We ran LDA on BaLaTi2N5 (P4/mmm) (on the lattice of BaLaTi2O5) and found that its DOS within ~0.2 eV of E_F is 0.622 states/eV per atom. We ran r2SCAN on nickel monogermanide (P213) and found that its DOS within ~0.2 eV of E_F is 0.386 states/eV per atom.